Calculated properties

Q: What does HSE06 hybrid DFT give for the Zr-Y pair (ZrLa–YLa) in hexagonal lanthanum(III) oxide (charge 0, spin 1/2, about Cs symmetry, nucleus: La with 7 O at 2.37 to 2.97 Å, 3.62 Å from the atom with the most spin, mean of 2 alike) (remark: this charge is never the stable one; the isotropic part lacks core polarization)?
A: The ¹³⁹La A-tensor principal component (smallest in magnitude) is -4.27 MHz, the middle eigenvalue of the ¹³⁹La hyperfine interaction tensor (ordered by absolute value) is -14.1 MHz and the lanthanum-139 principal hyperfine constant A_zz (largest in magnitude) is -15.9 MHz.

Q: What does HSE06 hybrid DFT give for the H-La pair (Hᵢ–La_Hf) in hafnium dioxide (HfO₂) [No. 29] (charge +1, spin 1/2, about C1 symmetry, nucleus: La with 8 O at 2.25 to 2.91 Å and 1 H at 2.87 Å, part of the defect, 2.3 Å from the atom with the most spin) (remark: a lower, rearranged state exists; the electron may be partly the host's own; the isotropic part lacks core polarization)?
A: The ¹³⁹La A-tensor principal component (smallest in magnitude) is 59.8 MHz, the middle eigenvalue of the ¹³⁹La hyperfine interaction tensor (ordered by absolute value) is 60.6 MHz and the lanthanum-139 principal hyperfine constant A_zz (largest in magnitude) is 216 MHz.